1. a-SiO2 with OH coverage of 4.1 nm⁻², C atom (in a molecule with no bond to the surface; bonded to 2 H, O and C; C-O 1.43 Å, C-C 1.51 Å; one of 2 alike) of intact adsorbed (3-aminopropyl)triethoxysilane, areal coverage of 0.69 per square nanometer: r2SCAN ΔSCF on r2SCAN+rVV10 geometries (remark: its lab check passed, but had no case like this; one small patch, and a learned potential made the glass; the surface is metastable, as it has a lower form) core-level C 1s binding energy (from the vacuum level of the adsorbate-free surface, calibrated to one measured line) 292.49 eV